DFT results

ZrO2(-111) (monoclinic, clean surface), surface Zr atom (bonded to 6 O, and to N of the adsorbate; 1.0 Å below the adsorbate-free surface's top heavy atom; one of 3 alike) beside intact adsorbed ZrCp(NMe2)3, at a coverage of 0.75/nm² by PBEsol ΔSCF on r2SCAN+rVV10 geometries (remark: its lab check passed, but had no case like this; its calibration, in a metal, may not carry over; less sure for a transition metal in a compound) -> EB(Zr 3d5/2) (adsorbate-free surface E_vac = 0, calibrated to one experimental line) 186.38 eV